TiTaNbRh (P4mm, tetragonal) by r²SCAN -> unscreened intraband plasma energy 4.99 eV, smallest principal Drude plasma energy ħω_p 3.72 eV, lowest-energy plasmon 12.90 eV, plasmonic FOM (−Re ε/Im ε) at 633 nm 0.32, solar-weighted absorptance of an optically thick sample 35 %, T<sub>vis</sub> of a 10 nm film 22 %
PaP2O6F2 (P-3m1) by HSE06 -> largest magnitude of the magnetisation integrated over one Pa-centred atomic sphere 0.81 Bohr magnetons
MgPd<sub>6</sub>Al (P4/mmm, tetragonal) by r²SCAN -> principal EFG component V<sub>zz</sub> at the Mg site -0.09 ×10²¹ V/m², (V<sub>xx</sub> − V<sub>yy</sub>)/V<sub>zz</sub> at the Mg site 0.00, absolute value of the nuclear quadrupole coupling constant of magnesium 0.412 MHz, Mg NQR frequency ν<sub>NQR</sub> (highest line) 0.124 MHz, principal EFG component V<sub>zz</sub> at the Al site -0.04 ×10²¹ V/m²
orthorhombic OsB<sub>2</sub> by r²SCAN -> shortest B–B bond length 1.82 angstrom, shortest Os–B bond length 2.17 angstrom
Na<sub>2</sub>In<sub>2</sub>GeSe<sub>6</sub> (Cc, monoclinic) by r2SCAN+rVV10 -> elastic constant C<sub>44</sub> 7.4 GPa, elastic constant C<sub>55</sub> 13.0 GPa, elastic constant C<sub>66</sub> 13.0 GPa, elastic constant C<sub>15</sub> -1.7 GPa, elastic constant C<sub>25</sub> -0.9 GPa, elastic constant C<sub>35</sub> -2.5 GPa
Pb2RuO5 (I4mm) by r2SCAN+rVV10 -> volume 17.5 Å^3/atom
GeV(BO<sub>3</sub>)<sub>2</sub> (R-3, rhombohedral) by r2SCAN+U -> ratio of bulk to shear moduli (K/G) 1.66, longitudinal acoustic velocity 8.52 km/s, transverse sound velocity 4.92 km/s, average sound speed v<sub>avg</sub> 5.47 km/s, T<sub>D</sub> 783 K, minimum lattice contribution to the thermal conductivity 2.4 W m⁻¹ K⁻¹
Na<sub>2</sub>CaCeTe<sub>4</sub> (P2/m, monoclinic) by r2SCAN+rVV10 -> ΔE(VB1–VB2) 0.00 eV
CsCdScSe<sub>3</sub> (P2<sub>1</sub>/m, monoclinic) by r2SCAN+rVV10 -> VBM-referenced center of mass of the occupied Se 4p partial DOS -1.84 eV
FePd8Ga2 (C2/m) by r²SCAN -> E<sub>f</sub> -0.37 eV atom⁻¹
Ba8CaB6N12 (Pm-3m) by r²SCAN -> elastic constant C<sub>11</sub> 116 GPa, elastic constant C<sub>12</sub> 44.9 GPa, elastic constant C<sub>44</sub> 25.7 GPa
Mg<sub>3</sub>Ag<sub>4</sub>In (P4/mmm, tetragonal) by r²SCAN -> reflectance at a wavelength of 450 nm 76 %, reflectance at a wavelength of 550 nm 69 %, reflectance at a wavelength of 633 nm 63 %, reflectance at a wavelength of 650 nm 61 %
Ti<sub>2</sub>V<sub>2</sub>Zn (I4/mmm, tetragonal) by r²SCAN -> logarithmic volume derivative of the magnetic moment 6.02, bulk modulus −V(∂P/∂V) 109 GPa
C<sub>16</sub>H<sub>14</sub>ClNO<sub>3</sub>S (P1, triclinic) by r2SCAN+rVV10 -> ⟨V<sub>Bader</sub>⟩(C) 9.4 Å^3, ⟨V<sub>Bader</sub>⟩(H) 6.2 Å^3, ⟨V<sub>Bader</sub>⟩(O) 13.6 Å^3, ⟨V<sub>Bader</sub>⟩(N) 15.7 Å^3, ⟨V<sub>Bader</sub>⟩(S) 26.5 Å^3, ⟨V<sub>Bader</sub>⟩(Cl) 31.8 Å^3
ZrZn<sub>5</sub> (Cmmm, orthorhombic) by r²SCAN -> spectral position of the reflectivity minimum 430 nm, minimum reflectance of the dip 47 %
Fr2NaCmBr6 (Fm-3m) by r2SCAN+rVV10 -> N<sub>V</sub> (300 K) 1.9e+20 cm^-3, energy separation to the next valence band of the same spin 0.00 eV, E<sub>VBM</sub> − E<sub>VBM</sub>(opposite spin) 0.19 eV
Zr<sub>5</sub>FePb<sub>3</sub> (P6<sub>3</sub>/mcm, hexagonal) by r²SCAN -> computed band gap including spin-orbit coupling 0.00 eV
Y<sub>3</sub>Au<sub>5</sub>Al<sub>6</sub> (Pmmn, orthorhombic) by r²SCAN -> E<sub>f</sub> -0.77 eV atom⁻¹
Ta<sub>5</sub>W (P4/mmm, tetragonal) by r²SCAN -> electronic density of states N(E<sub>F</sub>) with SO coupling 1.04 per eV per atom, cohesive energy including spin-orbit coupling 7.56 eV atom⁻¹
Y<sub>2</sub>NbIr<sub>4</sub>Si<sub>3</sub> (P-4m2, tetragonal) by r²SCAN -> imaginary part of the interband dielectric function at 0.5 eV 41, imaginary part of the interband dielectric function at 0.75 eV 27, imaginary part of the interband dielectric function at 1 eV 24, imaginary part of the interband dielectric function at 1.25 eV 19, imaginary part of the interband dielectric function at 1.5 eV 19, imaginary part of the interband dielectric function at 2 eV 15
BaMgGa2Al (I-4m2) by r²SCAN -> shortest Ga–Ga bond length 2.66 angstrom, shortest Ga–Al bond length 2.76 angstrom, shortest Mg–Ga bond length 2.76 angstrom, shortest Ba–Ga bond length 3.48 angstrom
HfPdAu<sub>6</sub> (C2/m, monoclinic) by r²SCAN -> lightness in the CIE L*a*b* color space 77, a* (CIELAB colour) 1, yellowness (b*) -1, C* (CIELAB color) 1
Y<sub>3</sub>Mg<sub>3</sub>IrCuGa (P-6, hexagonal) by r²SCAN (remark: metallic, and in good metals electrons carry most of the heat) -> ratio of bulk to shear moduli (K/G) 2.20, longitudinal acoustic velocity 4.44 km/s, transverse sound velocity 2.36 km/s, average sound speed v<sub>avg</sub> 2.64 km/s, T<sub>D</sub> 282 K, minimum lattice contribution to the thermal conductivity 0.66 W m⁻¹ K⁻¹
Mg2Ga6Sn (Imm2) by r²SCAN -> elastic constant C<sub>11</sub> 76.8 GPa, elastic constant C<sub>12</sub> 29.8 GPa, elastic constant C<sub>13</sub> 47.3 GPa, elastic constant C<sub>22</sub> 93.3 GPa, elastic constant C<sub>23</sub> 50.6 GPa, elastic constant C<sub>33</sub> 85.3 GPa